First-principles data

At the DFT-LDA level, Mg2ScGa3O8 [Cm] (-1.5% biaxial strain in the (001) plane) (remark: doubtful) shows a hole mass (harmonic mean over directions) of 1.129 m_e.